Crystal  System  Theory  Remark  Segregation energy at the most stable site, relative to the most stable site in bulk Ru (negative = bound) [eV]
F at the (21-31) twin boundary in hcp Ru  1.07 solute atoms per nm²  r2SCAN meta-GGA  this method missed its lab check  -2.18